Simulation summary

gaseous C3F3, name: trifluoropropargyl radical | ωB97X-D3(BJ) | lowest Hirshfeld spin population on one C atom -0.06 | highest Hirshfeld spin population on one C atom 0.55
gaseous c-C4F7, name: heptafluorocyclobutyl radical | ωB97X-D3(BJ) | lowest Hirshfeld spin population on one C atom 0.02 | highest Hirshfeld spin population on one C atom 0.59
gaseous CF3C≡CF⁺, doublet, cation of: tetrafluoropropyne | ωB97X-D3(BJ) | lowest Hirshfeld spin population on one C atom 0.01 | highest Hirshfeld spin population on one C atom 0.48
gaseous c-C5F8⁺, doublet, cation of: octafluorocyclopentene | ωB97X-D3(BJ) | lowest Hirshfeld spin population on one C atom 0.01 | highest Hirshfeld spin population on one C atom 0.32
gaseous 1,3-C4F6⁻, doublet, anion of: hexafluoro-1,3-butadiene | ωB97X-D3(BJ) | lowest Hirshfeld spin population on one C atom 0.02 | highest Hirshfeld spin population on one C atom 0.36